the monocation [Zn(H$_2$PO$_2$)(H$_2$O)$_5$]⁺ in water solution (octahedral, singlet, ligand bound by 1 O; ligand, in any protonation state: hypophosphite) was studied in B3LYP-D4/C-PCM with no outer waters, where its length of the zinc–oxygen bond to the ligand equals 2.039 angstrom, its shortest zinc–water bond length equals 2.132 angstrom and its maximum Zn–O(water) bond length equals 2.163 angstrom.